{"compound": "the gas-phase reaction W(O)HF3 → WOF2 + HF", "method": "transition-state theory on PBE0-D3(BJ)", "remark": "not checked against measurements", "log10 of the high-pressure rate constant in s⁻¹ (200 °C)": -10.5, "log10 of the high-pressure rate constant in s⁻¹ (300 °C)": -6.2, "log10 of the high-pressure rate constant in s⁻¹ (400 °C)": -3.2}
{"compound": "gas-phase reaction BMe2(NiPr2) → BMe2(NHiPr) + propene", "method": "transition-state theory on CCSD(T)//PBE0-D3(BJ)", "remark": "not checked against measurements", "log10 of the high-pressure rate constant in s⁻¹ (200 °C)": -23.8, "log10 of the high-pressure rate constant in s⁻¹ (300 °C)": -17.1, "log10 of the high-pressure rate constant in s⁻¹ (400 °C)": -12.4}
{"compound": "gas-phase reaction Se(NMe2)2 → SeH(NMe2) + MeN=CH2", "method": "transition-state theory on PBE0-D3(BJ)", "remark": "not checked against measurements", "log10 of the high-pressure rate constant in s⁻¹ (200 °C)": -6.7, "log10 of the high-pressure rate constant in s⁻¹ (300 °C)": -3.1, "log10 of the high-pressure rate constant in s⁻¹ (400 °C)": -0.5}
{"compound": "gas-phase reaction SiH2(NMe2)2 → Si(NMe2)2 + H2", "method": "transition-state theory on ωB97M-V//PBE0-D3(BJ)", "remark": "not checked against measurements", "log10 of the high-pressure rate constant in s⁻¹ (200 °C)": -20.0, "log10 of the high-pressure rate constant in s⁻¹ (300 °C)": -14.1, "log10 of the high-pressure rate constant in s⁻¹ (400 °C)": -9.9}